Calculated properties

The O vacancy adjacent to Sc at the Zr position in monoclinic ZrO2 (charge 0, spin 1/2, on the O site with 3 Zr at a mean 2.09 Å, about C1 symmetry, nucleus: O with 4 Zr at 2.16 to 2.28 Å, 2.21 Å from the atom with the most spin) was studied in HSE, where its spin-up minus spin-down p occupation in the atom's PAW sphere equals 0.005 electrons.

Within HSE, an O self-interstitial adjacent to Sn at the Ga position in monoclinic Ga2O3 (charge 0, spin 1/2, on the Ga site with 6 O at a mean 2.00 Å, about C1 symmetry, nucleus: O with 2 Ga at 2.01 to 2.22 Å, 2 O at 2.11 to 2.15 Å and 1 Sn at 2.20 Å, part of the defect and with the most spin) (remark: this charge is never the stable one) is found to have a spin-up minus spin-down p occupation in the atom's PAW sphere of 0.580 electrons.

Within HSE, S at the O position adjacent to Ge at the Si position in quartz (SiO2) (P3221, trigonal) (charge -1, spin 1/2, about C1 symmetry, nucleus: O with 1 Si at 1.59 Å and 1 Ge at 1.81 Å, 1.81 Å from the atom with the most spin) (remark: a lower, rearranged state exists) is found to have a spin-up minus spin-down p occupation in the atom's PAW sphere of 0.020 electrons.

Within HSE, Sc at the Mg position adjacent to B at the Mg position in MgO (charge -1, spin 1/2, about Cs symmetry, nucleus: O with 1 B at 1.37 Å and 5 Mg at 2.05 to 2.41 Å, 1.37 Å from the atom with the most spin) is found to have a spin-up minus spin-down p occupation in the atom's PAW sphere of 0.047 electrons.

Within HSE, Co at the Si position in sinoite (Si2N2O) (charge 0, spin 5/2, about C1 symmetry, nucleus: N with 2 Si at 1.70 to 1.71 Å and 1 Co at 1.83 Å, 1.83 Å from the atom with the most spin) is found to have a spin-up minus spin-down p occupation in the atom's PAW sphere of 0.244 electrons.

Within HSE, interstitial H adjacent to Y at the Zr position in zircon-type ZrSiO4 (charge -1, spin 1/2, about C1 symmetry, nucleus: O with 1 H at 0.98 Å, 1 Si at 1.68 Å, 1 Zr at 2.33 Å and 1 Y at 2.50 Å, 2.33 Å from the atom with the most spin) (remark: this charge is never the stable one) is found to have a spin-up minus spin-down p occupation in the atom's PAW sphere of -0.001 electrons.

Si at the Hf position adjacent to S at the O position in monoclinic HfO2 (charge +1, spin 1/2, on the O site with 4 Hf at a mean 2.20 Å, about C1 symmetry, nucleus: O with 3 Hf at 2.03 to 2.15 Å, 3.14 Å from the atom with the most spin) was studied in HSE (remark: this charge is never the stable one), where its spin-up minus spin-down p occupation in the atom's PAW sphere equals 0.019 electrons.

Within HSE, Zr at the Al position adjacent to O at the N position in AlN (charge +1, spin 1/2, about Cs symmetry, nucleus: N with 3 Al at 1.87 to 1.88 Å and 1 Zr at 2.21 Å, 2.21 Å from the atom with the most spin) is found to have a spin-up minus spin-down p occupation in the atom's PAW sphere of 0.008 electrons.